Within HSEsol, AuPt (100) in Cmmm (slab thickness = 5.6 Å) (remark: doubtful) is found to have a density of states within about 0.2 eV of the Fermi energy of 0.315 states/eV per atom.
Cu3AgTi2 (11-20) in P3m1 (slab thickness = 5.4 Å) was studied in DFT-PBEsol, where its density of states within about 0.2 eV of the Fermi energy equals 0.946 states/eV per atom.
Within DFT-PBEsol, AlAgCo2 (11-20) in P3m1 (slab thickness = 6.7 Å) is found to have a density of states within about 0.2 eV of the Fermi energy of 0.781 states/eV per atom, a degree of spin polarisation around EF of -49.72 % and a maximum atom-resolved spin moment of 1.887 Bohr magnetons.
Ga2Au2Ba in I4/mmm was studied in DFT-r2SCAN, where its density of states within about 0.2 eV of the Fermi energy equals 0.532 states/eV per atom.
The (100) surface of BaPtNiAl5 in Imm2 (8.2 Å film) was studied in DFT-HSE06, where its density of states within about 0.2 eV of the Fermi energy equals 0.472 states/eV per atom.
Within DFT-PBEsol, the (110) surface of HfNbMn2 in Fm-3m (4.3 Å film) is found to have a density of states within about 0.2 eV of the Fermi energy of 1.219 states/eV per atom, a degree of spin polarisation around EF of -27.28 % and a maximum atom-resolved spin moment of 1.821 Bohr magnetons.
Within DFT-r2SCAN, Pd4RuTi3 (110) in P4/mmm (slab thickness = 11.2 Å) is found to have a density of states within about 0.2 eV of the Fermi energy of 0.668 states/eV per atom.
Within HSE06+D3(BJ), a two-dimensional structure of WNbS2Se2 in C2/m (2L) is found to have a density of states within about 0.2 eV of the Fermi energy of 0.343 states/eV per atom.